First-principles data

near-interface O vacancy with added NH, for a-La2O3 on a-SiO2, 1.8 Å into the amorphous La2O3 from interface 1 by HISS (remark: one site in one model; shallow levels aren't counted; the passivant doesn't stay bonded at the defect; includes a wider rearrangement of the stack; a more oxidized form may be more stable; its depth differs with its charge) => stable charge state at the a-La2O3 VBM 6 e, q at EF = E_CBM of amorphous La2O3 -2 e